Calculations on the Mn-vacancy pair (Mn_Ga–V_N) in wurtzite GaN (charge +1, spin 2, about Cs symmetry, nucleus: Ga with 4 N at 1.94 to 1.96 Å, 3.13 Å from the atom with the most spin, mean of 2 alike) with HSE06 hybrid DFT (remark: the isotropic part lacks core polarization) yield an isotropic ⁶⁹Ga hyperfine coupling a of 16.0 MHz and an axial ⁶⁹Ga hyperfine coupling b (A∥ = a + 2b) of 1.10 MHz. Calculations on the C-Ti pair (C_O–Ti_Ga) in β-Ga2O3 (charge 0, spin 1/2, on the Ga site with 6 O at a mean 2.00 Å and the O site with 3 Ga at a mean 1.87 Å, about Cs symmetry, nucleus: Ga with 3 O at 1.86 to 1.89 Å and 1 C at 1.89 Å, 1.89 Å from the atom with the most spin, mean of 2 alike) with DD-PBE0 on HSE06 geometries (remark: this charge is never the stable one; the isotropic part lacks core polarization) yield an isotropic ⁶⁹Ga hyperfine coupling a of -124 MHz and an axial ⁶⁹Ga hyperfine coupling b (A∥ = a + 2b) of 4.01 MHz.